- Al adatom (single) on Al(111), top layer Al_3Ga in composition: DFT (PBEsol) (remark: not checked against measurements; the added element's arrangement is assumed) hopping diffusion barrier in the easiest direction 0.055 eV, barrier for exchange with a surface atom 0.403 eV